Simulation summary

With r2SCAN, we obtain for CrGe₄V₃Zr₄ (C2/m, monoclinic) a shortest distance from Ge to its first shell of neighbours of 2.593 Å and a longest distance from Ge to its first shell of neighbours of 2.860 Å. Calculations on Ge₇Si (Cm, monoclinic) with r2SCAN yield a shortest distance from Ge to its first shell of neighbours of 2.403 Å and a longest distance from Ge to its first shell of neighbours of 2.465 Å.